According to AM05, Ti7Mo (P4/mmm) has an atomic volume of 16.5 Å^3/atom.
At the MACE-MPA-0 (machine-learned potential) level, RhPt₂AlGa (Cmmm, #65) (ε_biax = +1.2% in the (100) plane) shows an atomic volume of 15.1 Å^3/atom.
According to PET-OMAD-S (machine-learned potential), LuCuSSe (C2/m, #12) has an atomic volume of 20.3 Å^3/atom.
According to r²SCAN+D3(BJ), C₂H₆Hg₂O₆S₂ (C2/c, #15) has an atomic volume of 12.3 Å^3/atom.